Formula; System; Theory; Remark; C_Q (e²qQ/h) of ¹⁷O [MHz]; Asymmetry parameter of the nuclear quadrupole interaction
low-density non-crystalline InGaZnO4 (mass density 4.75 g/cm³); "O atom (of a hydroxyl; neighbours Zn at 1.95 Å (which has 3 O), In at 2.13 Å (4 O); H at 0.974 Å; 0.97 Å from the defect) at an O vacancy holding two H (charge +2; as one H on metal and a hydroxyl; the missing O was bonded to 2 In and 1 Ga; nearest metals Ga at 1.7 Å, In at 2.0 Å, In at 2.3 Å, In at 3.6 Å and Zn at 4.6 Å)"; r²SCAN; "such values missed their lab check; a learned potential made the glass"; 7.07; 0.55